| crystal | space group | system | theory | E_vac − E_VBM [eV] |
|---|---|---|---|---|
| BeRb4P2 | - | (11-20)-oriented film, approximately 9 Å thick, indexed in the unit cell of the ordered structure | r²SCAN | 2.55 |
| triclinic niobium dioxide (NbO2) | P-1, triclinic | (010) facet, 8.6 Å thick | HSE06 | 5.01 |
| tetragonal cadmium(II) oxide (CdO) | I4/m, tetragonal | (100) facet, 9.0 Å thick | vdW-DF3-opt2 | 5.29 |
| rhombohedral HgCd2MgTe4 | R3m, rhombohedral | (11-20) facet, 6.9 Å thick | r²SCAN | 5.46 |
| orthorhombic strontium orthogermanate (Sr2GeO4) | Fddd, orthorhombic | (010) facet, 13.0 Å thick | OFR2 | 5.09 |
| BaMg2S3 | Immm | (010) surface, 7.7 Å film | HSE06 | 5.07 |
| CeBr3 | P63/m | (10-10) surface, 13.8 Å film | HSE06 | 7.71 |
| rhombohedral Hg2Cd3STe4 | R3m, rhombohedral | (11-20) facet, 4.5 Å thick | LDA | 5.53 |
| rhombohedral AlGa3P2Sb2 | R3m, rhombohedral | (11-20) facet, 10.2 Å thick | BEEF-vdW | 5.06 |
| monoclinic AuYSrSe3 | P2_1/m, monoclinic | (010) facet, 4.1 Å thick | GAM | 4.99 |
| rhombohedral cesium strontium bromide (CsSrBr3) | R3c, rhombohedral | (11-20) facet, 8.4 Å thick | PBEsol+D3(BJ) | 6.34 |
| GeO2 | Pnma | (100) surface, 4.8 Å film | revTPSS | 7.35 |
| orthorhombic In5P2AsSb2 | Imm2, orthorhombic | (100) facet, 4.4 Å thick | HISS | 5.71 |
| orthorhombic SnAg2Se3 | Cmc2_1, orthorhombic | (010) facet, 7.3 Å thick | LDA | 5.58 |
| InAlSe2 | C2/c | (001) surface, 22.1 Å film | r²SCAN | 4.86 |
| orthorhombic TaMg2N3 | Cmc2_1, orthorhombic | (100) facet, 10.1 Å thick | HSE06 | 5.39 |